Computed values

When Ti₃RuGa₂Ge₃ (Amm2, #38) is calculated with r2SCAN meta-GGA, the calculated electronic band gap is 0.00 eV.

We ran r²SCAN+rVV10 on Cu₂O(O₂)(SeO₃) (P1̄, #2) and found that its calculated electronic band gap is 0.52 eV.

We ran r²SCAN+rVV10 on ScZr₂NbFe₈ (P4̄m2, #115) and found that its calculated electronic band gap is 0.00 eV.

We ran r2SCAN meta-GGA on TaRu₇ (P6̄m2, #187) and found that its calculated electronic band gap is 0.00 eV.

When BaMgAsF (P4/nmm, #129) is calculated with HSE06 hybrid DFT, the calculated electronic band gap is 2.20 eV.

When alpha-Ca₂SiO₄ (P3̄m1, #164) is calculated with DD-r²SCANH, the calculated electronic band gap is 7.71 eV.

We ran HSE06 hybrid DFT on Ca7Ru2O12 (R32) and found that its calculated electronic band gap is 2.89 eV.

When TiRuO4 (P4/mmm) is calculated with r2SCAN meta-GGA, the calculated electronic band gap is 0.50 eV.

We ran HSE06 hybrid DFT on AgBe₂InTe₄ (I4̄, #82) and found that its calculated electronic band gap is 1.64 eV.

We ran r2SCAN meta-GGA on RaRhCuH₆ (R3m, #160) and found that its calculated electronic band gap is 2.00 eV.

We ran r2SCAN meta-GGA on Hf₃WN₆ (Ia3̄, #206) and found that its calculated electronic band gap is 1.35 eV.

When LaAl₃Te₆ (P6₄22, #181) is calculated with r²SCAN+rVV10, the calculated electronic band gap is 1.22 eV.